- a free-standing (001) film of 6 cation layers cut from antipolar orthorhombic (Pbca) Hf0.5Zr0.5O2, indexed on a 10.0 × 5.2 × 5.1 Å cell, Hf and Zr in alternate planes, bare, doped with 2 Y for Hf and 1 O vacancy per 53 Å² cell, dopants in the second cation layer: r2SCAN+rVV10 (remark: not checked against measurements; includes a lasting rearrangement of the host; the k-mesh can miss a band edge) ionisation energy I for the face near the dopant sites 7.85 eV, ionization energy at the surface far from the dopants 6.73 eV, surface electron affinity on the side of the slab closer to the dopants 4.22 eV, electron affinity of the far surface 3.10 eV, computed VBM–CBM gap (counting any surface states) 3.6 eV
- α-Al2O3 (space group #167), Mg atom occupying an Al lattice site neighboring a Ga atom occupying an Al lattice site, charge -1, atom: Ga with 6 O at 1.87 to 2.10 Å, part of the defect: HSE06 ΔSCF on r2SCAN geometries (remark: such values missed their lab check, which had only other elements) Ga 2p binding energy minus that of gallium substituting for aluminum in charge state 0 -0.50 eV
- Fe_Ga near the SiO2/GaN heterointerface on the polar faces, depth 3.2 Å in the GaN, Ga-polar (0001) face against SiO2, interface 1: HSE06 (remark: one site in one model) (0/-1) charge transition level above the VBM of GaN 2.42 eV
- β-Si3N4(0001) bearing 6.0 NH2 groups and 6.0 NH groups per nm², reaction N-H* + Co(iPr-amd)2 → N-Co(iPr-amd)* + HiPr-amd (first ligand exchange; iPr-amd = N,N'-diisopropylacetamidinato), surface supercell of 1.50 nm²: r2SCAN+rVV10 ZPE correction to the activation barrier, relative to the adsorbed state -0.08 eV
- Ru(0001) with 0.25 ML of O in hcp hollows, (2×2), band of the antisymmetric deformation of CH3 bonded to In (mixed with the antisymmetric deformation of CH3 bonded to Ru; 4 modes per cell) at the reacting site after the step InMe3 → InMe2* + Me*, simulation cell of 1.0 nm²: PBEsol (remark: such values missed their lab check in r2SCAN+rVV10; another conformer than in r2SCAN+rVV10; the product may have lower forms) harmonic freq. (intensity-weighted avg.) 1371 cm⁻¹
- a-SiO2 (4.1 F/nm²), Si atom (bonded to 3 O and C) of intact adsorbed (3-aminopropyl)triethoxysilane, θ = 0.69 nm⁻²: PBEsol ΔSCF on r2SCAN+rVV10 geometries (remark: its lab check passed, but had no case like this; one small patch, and a learned potential made the glass; the surface is metastable, as it has a lower form) Si 2p3/2 binding energy (referenced to the vacuum level of the adsorbate-free surface, calibrated to one measured line) 107.40 eV, ΔBE(Si 2p3/2) vs. the substrate peak -1.85 eV
- Zn2SnO4 (P4122) with W replacing 12.5% of the Zn atoms, i.e. 3.1×10²¹ W atoms per cm³, periodically repeated neutral dopants, site with 6 O neighbors and point symmetry 2, r2SCAN lattice constants of the pristine host, no SOC: LAK on r2SCAN geometries (remark: not checked against measurements) Fermi level position above the CBM (pristine host, same electron density, compensating jellium) 1.916 eV
- m-HfO2, P in an interstitial position, charge state +3, free-carrier scattering neglected, directionally averaged: HSE06 (partly with r2SCAN force constants) + T-matrix and Boltzmann transport (remark: the same calculation in r2SCAN missed its lab check on dopants that give free carriers; the defect's scattering is probably a little low; the host's anharmonic force constants fit less well than usual) defect concentration n_d that lowers κ_L by 10% at 300 K 2.6e+19 cm⁻³, defect concentration n_d that lowers κ_L by 50% at 300 K 4.2e+20 cm⁻³
- 4H-SiC, O in an interstitial position neighboring a P atom occupying a Si lattice site, 4H polytype, charge -1, Cs symmetry, local vibrational mode: the 3rd highest of 5, in a phonon gap: r2SCAN fraction of the mode's kinetic energy on a C atom 1.88 Å from the defect's P atom (larger fraction of 2 such atoms) 0.46, lower of the kinetic energy distribution (KED) fractions for the 2 carbon atoms 1.88 Å from the defect's phosphorus 0.10, fractional contribution of the defect's phosphorus atom to the kinetic energy of the mode 0.09, fraction of the mode's kinetic energy on a nearby C atom (larger contribution of 2 such atoms) 0.06, fractional contribution of a nearby carbon atom to the kinetic energy of the mode (lesser of 2 such contributions) 0.06, fractional contribution to the mode kinetic energy from a Si neighbour 1.80 Å away from the O of the defect 0.05
- bare W(110), Cl atom (bonded to Zr, and to 3 W of the surface) of intact adsorbed ZrCl4, coverage 0.88 per nm²: RPBE ΔSCF on r2SCAN+rVV10 geometries (remark: not checked against measurements; partly dissociated, with a bond stretched by over 18%) Cl 2p3/2 BE shift (after adding the work function of the surface without adsorbates, reference: Cl attached to Zr in ZrCl4 vapor) -1.53 eV
- thermal ALD of Cu on Cu(111) from Cu(acac)2, then Zn(C2H5)2, doses: 10 Pa for 2 s then 100 Pa for 10 s, with 5 s purges, acac: acetylacetonate: a mean-field microkinetic model on r2SCAN+rVV10//rev-vdW-DF2 (worse than guessing on published processes) (remark: this model missed its lab check; the precursor already loosens a ligand as it lands; the model has no sink for the precursor's carbon, so any that stays limits growth; the cycles deposit an excess of the co-reactant's metal, off the film's composition, with solid C favoured; the co-reactant alone keeps depositing its own metal; the outcome rests on a by-product's vapour pressure, which is very unsure; the cycles swing, perhaps falsely, and their mean is taken) net Cu deposition per ALD cycle at 300 °C 4.2 atoms/nm²
- self-trapped holes (a peroxide at charge +2) in amorphous In-Zn oxide (In:Zn = 5:1), on atoms within a few Å of an O site at the top of the valence band, originally bonded to Zn at 1.94 Å, In at 2.08 Å, In at 2.11 Å, Zn at 2.18 Å: DD-PBE0 (remark: a learned potential made the glass; not checked against measurements, and a related check on crystals missed; one site in one model) (2+/0) thermodynamic transition level below the conduction band edge 0.64 eV, (2+/0) thermodynamic transition level above the valence band edge 1.92 eV
- monoclinic Al7 N8 Sc1 (space group #8), Ag in an interstitial position, alloy with ordered site occupancies: DD-RSH-CAM (remark: a lower state may be missing; a charge may not be stable; this method missed its lab check) q_min (lowest stable charge state) -2 e
- monoclinic Ga2O3, vacant O site neighboring a S atom occupying an O lattice site, charge +1, spin 1/2, on the O site with 3 Ga at a mean 1.91 Å and the O site with 3 Ga at a mean 1.91 Å, about C1 symmetry, nucleus: Ga with 5 O at 1.90 to 2.02 Å, 3.54 Å from the atom with the most spin: HSE06 (remark: this charge is never the stable one) ⁶⁹Ga nuclear quadrupole coupling eQV_zz/h 27.8 MHz, electric field gradient asymmetry parameter 0.10, atomic spin population (Voronoi partitioning) 0.058 electrons, s-orbital spin population in the atom's PAW sphere 0.005 electrons, integrated p spin density inside the atomic PAW sphere 0.007 electrons, d-projected spin magnetization within the atom's PAW sphere 0.004 electrons
- gas-phase reaction MoO2(acac)2 + C6H5OH → MoO(OC6H5)(acac)2(OH), second reactant: a molecular model of a phenolic hydroxyl; surface modeled: an oxidised carbon mask, or a resist; acac: acetylacetonate: PW6B95-D3(BJ)//ωB97X-D3(BJ) (ωB97X-V for some structures) (remark: not checked against measurements) 298 K reaction enthalpy 19.4 kJ mol⁻¹
- the gas-phase dissociative ionization e⁻ + BBr3(NHMe2) → BBr2(NHMe2)⁺ + Br + 2 e⁻: B2GP-PLYP-D3(BJ)//ωB97X-D3(BJ) (remark: not checked against measurements) 0 K thermochemical threshold energy 9.36 eV
- Co(CH2CHCH2)* + H* -> Co* + CH3CHCH2* on CoSi2(110) (Co/Si termination): RPBE//rev-vdW-DF2 (remark: this method puts whole depositions too far uphill) reaction energy at infinite separation of the adsorbed species -1.08 eV
- acid hydrolysis of the Zr–O bond in the ZrO2 cluster model Zr(OH)3-OZr(OH)3 by aqueous H3O⁺, with 1 more explicit water and 1 M etchant, by hydrolysis: PBE0-D3(BJ)/SMD//B3LYP-D4 (remark: this method missed its lab check; a structure keeps a stray imaginary mode; the metal has fewer neighbors than in many solids, so may react far more easily than its film; the metal may hold too few waters; with so few waters the barrier may be far off; ωB97M-V's barriers on metals are below measured ones; forms with a further bridge, which can be much lower, were left out) activation free energy at 25 °C (largest rise from the reactants or any earlier minimum) 47.7 kJ mol⁻¹, log₁₀(k_TST/s⁻¹) per bond (25 °C, [etchant] = 1 M) 4.4
- wurtzite GaN (space group P63mc), Mn on Ga's site next to interstitial N, charge 0, spin 5/2, about C1 symmetry, nucleus: Ga with 4 N at 1.91 to 1.98 Å, 3.36 Å from the atom with the most spin: r2SCAN on HSE06 geometries (remark: a state with opposed spins is lower; not HSE06's ground state) ⁶⁹Ga nuclear quadrupole coupling eQV_zz/h 38.8 MHz, atomic spin population (Voronoi partitioning) 0.034 electrons
- wurtzite AlN (space group P63mc), Li on Al's site next to Ti on Al's site, charge 0, spin 1/2, about Cs symmetry, nucleus: Al with 4 N at 1.87 to 1.90 Å, 1.89 Å from the atom with the most spin: PBEsol on HSE06 geometries e²qQ/h of ²⁷Al 4.12 MHz, atomic spin population (Voronoi partitioning) 0.002 electrons
- ZnTe (F-43m) with Cu on 3.12% of the Zn sites (5.6×10²⁰ cm⁻³), periodic array of neutral dopants, at the undoped r2SCAN+rVV10 lattice: r2SCAN (remark: not checked against measurements) change in the hole Fermi energy due to spin-orbit coupling (measured down from the valence band edge, rigid-band undoped host, same hole count) 0.132 eV
- Ga-Zn-O in the amorphous phase (Ga:Zn at. ratio 2:1), O atom (bonded to 3 Ga and 1 Zn; to 2 Ga and 2 Zn without the defect; 2.16 Å from the defect) at an O vacancy (charge +2; the missing O was bonded to 2 Ga and 1 Zn; nearest metals Ga at 2.1 Å, Zn at 2.1 Å, Ga at 2.5 Å, Zn at 2.8 Å and Ga at 3.1 Å): LAK on r2SCAN geometries (remark: such values missed their lab check; a learned potential made the glass; includes a lasting rearrangement of the glass) ¹⁷O QCC (C_Q) 2.43 MHz
- MoOCl4* dissociation to MoCl4* + O* over Si-precovered, Si-terminated tetragonal MoSi2(112) (16.9 adatoms/nm²), A = 1.24 nm²: harmonic transition-state theory on r2SCAN+rVV10//rev-vdW-DF2 (remark: the same calculation in rev-vdW-DF2 missed its lab check on clean surfaces' barriers; the surface itself rearranges; the layer rearranges into a lower form than its reference; the layer has a lower arrangement that the search missed; counts from the reactant's rearranged layer; only an estimate, as no saddle converged) log10(k_f/s⁻¹) at 200 °C 10.8, log10(k_f/s⁻¹) at 300 °C 11.1, log10(k_f/s⁻¹) at 400 °C 11.3, log10 of the backward rate constant in site⁻¹ s⁻¹ at 300 °C and unit coverages -1.7
- clean (110) surface of molybdenum, surface Mo atom (bonded to 10 Mo, and to N of the adsorbate; 0.4 Å above the adsorbate-free surface's top heavy atom; one of 2 alike) beside intact adsorbed Mo(NtBu)2(NMe2)2, θ = 0.65 nm⁻²: PBEsol ΔSCF on r2SCAN+rVV10 geometries (remark: its lab check passed, but had no case like this; at best metastable, as a reacted form is lower) Mo 3d5/2 core-level binding energy (CLBE, Fermi-level reference, aligned to one measured peak) 228.09 eV, ΔBE(Mo 3d5/2) vs. the substrate peak 0.20 eV